With LDA, we obtain for GeBi2Sb2Te7 (P3m1) a calculated HOMO-LUMO gap of 0.167 eV. With GGA-PBEsol, we obtain for Ga on the Ge site (Ga_Ge) (next to 4 Ge) in ordered Ge0.75Si0.25 (P63mc, No. 186) (1 of 24 replaced) a calculated HOMO-LUMO gap of 0.000 eV.